{"compound": "ordered LaCuGe0.5Sn0.5", "space_group": "P-6m2, #187", "system": "Ge_{Sn}⁰ center, 24-atom cell", "method": "r2SCAN meta-GGA", "density of states within about 0.4 eV of the Fermi level [states/eV per atom]": 0.399}